Simulation summary

r²SCAN gives cleavage along the (10$\bar{1}$1) plane of Re (rhenium) (P6$_3$/mmc, no. 194) (cleaved between atomic layers spaced 1.75 Å apart) (remark: in r2SCAN the structure is unstable, or nearly so, even before it's strained) a tensile stress across the cleavage plane when rigidly opened by 1.05 Å of 38.3 GPa, a tensile stress across the cleavage plane when rigidly opened by 1.4 Å of 27.8 GPa, a tensile stress across the cleavage plane when rigidly opened by 1.9 Å of 15.3 GPa, a tensile stress across the cleavage plane when rigidly opened by 2.6 Å of 5.64 GPa and a tensile stress across the cleavage plane when rigidly opened by 3.6 Å of 1.28 GPa.
rev-vdW-DF2 gives S absorbed interstitially below the TiN(100) surface (1.4 S/nm², most stable site at a depth of 2.15–4.3 Å) (remark: a host atom moved far off its site; metastable, as a structure with a displaced host atom lies over 1 eV lower) a maximum relaxation distance of any host atom of 1.40 Å and a lattice distortion energy of the host of 6.30 eV.
r2SCAN with semicore states gives an O atom (bonded to 3 Ga at 1.86 to 2.11 Å) in amorphous Ga-Zn-O with Ga:Zn = 1:5 (no defects, quench #6) (remark: such values missed their lab check; a learned potential made the glass) a ¹⁷O quadrupole coupling C_Q (eQV_zz/h) of 3.92 MHz.
r²SCAN predicts that NbP (niobium monophosphide) (I4$_1$md, no. 109) (structure type NbAs, tensile axis ∥ [001], other σ$_{ij}$ = 0) has a lowest phonon frequency at 27.5% tensile strain (small-supercell wavevectors, translational modes excluded, negative if imaginary) of 1.66 THz.